First-principles data

molybdenum diboride [R-3m, rhombohedral], (10-17) surface plane
functional: PBEsol
surface energy σ: 2.09 J/m²

CaMn4O5 [P-1, triclinic]
functional: r2SCAN+U, at 300 K with vibrations
V(300 K) from r2SCAN+U including phonons: 11.66 A^3/atom